First-principles data

Crystal	Symmetry	System	Theory	Remark	Result
Pd1 Sn4 Y2 Zn1	P4/mmm, #123	-	DFT (PBE)	-	density of states within about 0.2 eV of the Fermi level 0.424 states/eV per atom
In2PSb	Cm	-	r2SCAN meta-GGA	-	density of states within about 0.2 eV of the Fermi level 0.395 states/eV per atom
Ga2 H2 Sr1	P-3m1, #164	-	LAK	-	density of states within about 0.2 eV of the Fermi level 0.035 states/eV per atom
ordered Hf0.25Zr0.25Ti0.5N	Pmm2, #25	-	LAK	-	density of states within about 0.2 eV of the Fermi level 0.268 states/eV per atom
Ag1 Sc1	P4/nmm, #129	-	LAK	-	density of states within about 0.2 eV of the Fermi level 1.130 states/eV per atom; mean Fermi velocity 1.466 10⁵ m/s
N4 Ta3 V3	P4mm, #99	-	DFT (PBE)	-	density of states within about 0.2 eV of the Fermi level 0.479 states/eV per atom
TaNbP2	Pmm2	+1% uniaxial strain along [010]	DFT (PBE)	doubtful	density of states within about 0.2 eV of the Fermi level 0.100 states/eV per atom
In2GeO2	C2/c	-	DFT (PBEsol)	-	density of states within about 0.2 eV of the Fermi level 0.250 states/eV per atom
CdI2-type platinum diselenide	-	+2% biaxial strain in the (0001) plane, other dimensions held	r2SCAN meta-GGA	-	density of states within about 0.2 eV of the Fermi level 0.208 states/eV per atom
molybdenum borocarbide (Mo2BC)	I-4m2, #119	-	DFT (PBE)	-	density of states within about 0.2 eV of the Fermi level 0.455 states/eV per atom
rhodium silicide (RhSi)	P2_1/c, #14	-3.6% uniaxial strain along [001]	TPSS	doubtful: the average over energy may be far from the value at the Fermi level itself, and can even change the other way	density of states within about 0.2 eV of the Fermi level 0.080 states/eV per atom
Co7 Ta1	P4/mmm, #123	-	DFT-LDA	-	density of states within about 0.2 eV of the Fermi level 1.049 states/eV per atom; spin polarisation near the Fermi level -62.98 %; largest spin moment on one atom 1.843 μB